Simulation summary

Formula, Case, Method, Isotropic part of the nitrogen-14 hyperfine tensor [MHz], ¹⁴N dipolar HFCC A_dip (A∥ = A_iso + 2A_dip) [MHz], ¹⁴N nuclear quadrupole coupling constant [MHz], Spin density integrated over the atom's Voronoi cell [electrons]
2H-AlN, "Sc(Al)-N(i) pair, charge +2, spin 1/2, about Cs symmetry, nucleus: N with 4 Al at 1.83 to 1.91 Å, 2.91 Å from the atom with the most spin, mean of 2 alike", PBEsol on HSE06 geometries, 2.27, 0.75, 0.26, 0.013